DFT results

Calculations on aqueous [MoO(C2H3O2)(OH)2(H2O)2] (distorted octahedral, doublet, ligand bound by 1 carboxyl O; ligand, in any protonation state: acetate) with ωB97M-V/SMD//B3LYP-D4 with no outer waters yield an integrated spin density on Mo of 0.98.